a-Si3N4 surface bearing 4.3 NH2 groups and 4.3 NH groups per nm², PH3 adsorbed, surface cell area 1.16 nm² by r2SCAN+rVV10 (remark: one patch of a glass that a learned potential made; the slab has a lower form) → shortest P–N distance between the molecule and the surface (P in the molecule, N in the surface) 3.06 angstrom, net Bader charge on the adsorbed molecule -0.01 e